SevenNet-l3i5 (machine-learned potential) predicts that In2PSb in #160 (cell parameters taken from In2PAs) (remark: without LO-TO splitting) has a highest phonon wavenumber at q = 0 (without LO–TO splitting) of 334 1/cm.